* CdAlSiN3 in P21, -1.5% (100) biaxial strain: DFT-r2SCAN (remark: without LO-TO splitting) highest zone-center phonon frequency 929 cm⁻¹
* RbSrSbCl6 in P312: r2SCAN+rVV10 formation energy -1.9 eV per atom
* Cu2IrHg in P4/mmm: DFT-PBEsol elastic Debye temperature 282.5 K
* La4Sb2S3 in P-3m1: r2SCAN+rVV10 calculated smallest direct gap 1.018 eV
* rhodium in P63/mmc, -2% (0001) biaxial strain: PBEsol+DMFT largest lasting moment of a d shell in the paramagnet 0.137 μB, largest instantaneous moment of a d shell 1.324 μB, mass enhancement of the quasiparticles 1.221
* AgCuBr6 in R-3: rVV10 density of states within about 0.2 eV of the Fermi level 1.132 states/eV per atom
* ScAlSi in I4/mmm: SG4 formation energy -0.6 eV per atom
* Al5P2AsSb2 in I-4m2: r2SCAN+SOC calculated band gap 1.0 eV